Calculated properties

thermal ALD of Ru on Ru(10-11) using Ru(DMPD)2 and HCOOH (doses: 10 Pa for 2 s then 100 Pa for 10 s, with 5 s purges, dmpd: 2,4-dimethylpentadienyl) was studied in a mean-field microkinetic model on RPBE//rev-vdW-DF2 (worse than guessing on published processes) (remark: this model missed its lab check; the model has no sink for the precursor's carbon, so any that stays limits growth; no growth of Ru; that may be false, as this functional puts deposition too far uphill), where its net Ru loading per cycle at T = 100 °C equals 0.00 atoms/nm², its net Ru loading per cycle at T = 200 °C equals 0.00 atoms/nm², its net Ru loading per cycle at T = 300 °C equals 0.00 atoms/nm² and its net Ru loading per cycle at T = 400 °C equals 0.00 atoms/nm².